Calculations on a neutral F interstitial in Au2BiSbTe4 (P1) (32-atom cell) with DFT (PBE) yield a calculated highest occupied to lowest unoccupied eigenvalue gap of 0.000 eV.